Zr3GeO8 (Pmmm, orthorhombic) was studied in BEEF-vdW, where its theoretical VBM–CBM gap equals 1.29 eV.